{"compound": "bimolecular gas-phase exchange TaBr5 + Si2H6 → TaHBr4 + SiH3SiH2Br", "method": "r2SCAN-D4//ωB97X-D3(BJ)", "remark": "not checked against measurements", "enthalpic barrier at 298 K from infinitely separated reactants along the singlet reaction path [kJ/mol]": 71.1}